Computed values

Formula & Space group & Theory & Result \\
\hline
Nd7NiBr12 & R-3 & r2SCAN+rVV10 & mean Bader charge (Nd) 1.63 e; mean Bader charge (Ni) -2.48 e; mean Bader charge (Br) -0.75 e \\
Zr3Zn4 & I4/mmm & r²SCAN & calculated band gap 0.0 eV \\
Co$_{5}$Ge$_{4}$Y$_{2}$ & Fmmm & r²SCAN & nearest neighbours (Co–Ge) 2.28 Å; nearest neighbours (Y–Ge) 3.07 Å \\
Cu$_{2}$IrLa$_{8}$ & C2/m & r²SCAN & mean Bader basin volume (La) 33.0 Å³; mean Bader basin volume (Ir) 32.9 Å³; mean Bader basin volume (Cu) 28.9 Å³ \\
C$_{5}$H$_{7}$N$_{3}$O$_{4}$ & P$\bar{1}$ & r2SCAN+rVV10 & distance to the next valence band 0.00 eV \\
BS$_{4}$Tl$_{3}$ & C2 & r2SCAN+rVV10 & electron mass (at 14° from a) 0.31 m_e; electron mass (along b) 0.46 m_e; electron mass (at 14° from the normal to the ab plane) 0.99 m_e \\
AlCTi$_{2}$ & R3m & r²SCAN & plasma frequency 3.59 eV; rms Fermi velocity 4.73 ×10⁵ m/s; resistivity times mean free path 18.9 ×10⁻¹⁶ Ω m²; lowest plasma frequency 1.40 eV; highest plasma frequency 4.28 eV; resistivity times mean free path along best axis 13.4 ×10⁻¹⁶ Ω m² \\
Fe$_{2}$Na$_{4}$O$_{5}$ & P2$_{1}$/c & r2SCAN+U & electron mass (at 4° from the normal to the bc plane) 0.69 m_e; electron mass (along b) 0.79 m_e; electron mass (at 4° from c) 0.85 m_e \\
BaLa2TiO5 & Immm & HSE & calculated least direct gap 0.13 eV \\
Hf2TiNi4Ge4 & Immm & r²SCAN & volume 14 Å³/atom \\
Br$_{6}$InLi$_{2}$Rb & R$\bar{3}$ & r2SCAN+rVV10 & field gradient Vzz (Br) 21.7 ×10²¹ V/m²; field gradient's asymmetry (Br) 0.06; quadrupole coupling size (Br) 162 MHz; highest NQR line (Br) 81.0 MHz \\
Cu$_{3}$PdY$_{4}$ & Pmm2 & r²SCAN & electrons per atom (filled shells, Y 4d) 2.1; band centre from the Fermi level (filled shells, Y 4d) -1.97 eV; electrons per atom (filled shells, Pd 4d) 9.3; band centre from the Fermi level (filled shells, Pd 4d) -3.63 eV; electrons per atom (filled shells, Cu 3d) 9.7; band centre from the Fermi level (filled shells, Cu 3d) -3.36 eV \\